Simulation summary

formula; symmetry; case; method; result; lab value
hcp Cu; P63/mmc; (0001) surface, 12.5 Å film; LDA; surface energy 2.20 J/m2; Cu (phase not stated): mean surface energy 1.72 J/m² (at the melting point)
Ni3Ga2Sn2; C2/m, no. 12; -; PBE; "length of lattice vector a 12.12 Å; lattice parameter b 3.947 Å; lattice parameter c 5.184 Å; mass density 7.861 g/cc; mean NN distance 2.476 Å; conventional unit-cell parameter β 109.6 degrees"; -
alpha-cristobalite SiO2; -; germanium-on-silicon substitution, 1 of 8 replaced; PBEsol; "theoretical widest DOS gap near the Fermi level E_F 5.075 eV; theoretical HOMO-LUMO gap 5.075 eV"; undoped SiO2 (amorphous, fused silica): band gap 9.0 eV (298 K)
CsSrCl3(110) surface; Cmcm, no. 63; 8.3 Å thick film; HSE06@PBE; conduction band minimum below the vacuum level 1.76 eV; -
Au3Cu; P4/mmm, no. 123; indium-on-gold substitution (site 1 of 2), +1.5% biaxial strain in the (001) plane, 1/24 doping; optB88-vdW; density of states within about 0.4 eV of the Fermi energy 0.299 states/eV per atom; -
Na3YCl6(11-20) surface; R-3, no. 148; 7.0 Å thick film; HSE06@PBE; conduction band minimum below the vacuum level 2.05 eV; -
Fe4Ni; I4/m; -; PET-OMat-S (machine-learned potential); ΔH_f 0.02 eV atom⁻¹; -
TiSi(100) surface; Cmmm, no. 65; 16.3 Å thick film; PBEsol; theoretical energy gap 0.00 eV; bulk TiSi (Pnma): band gap 0 eV (metallic, no gap)